DFT results

* Mg2Pb3Se3Te2 [#44]: PBEsol optical transition energy (median) 2.593 eV